- Au$_{2}$Na$_{4}$CTe [No. 38]: PBE+D3(BJ) atomic volume 22.9 A^3/atom
- Sn$_{2}$SrCaO$_{6}$ [No. 123], at 1.5 gigapascals: MACE-MPA-0 (machine-learned potential) atomic volume 13.5 A^3/atom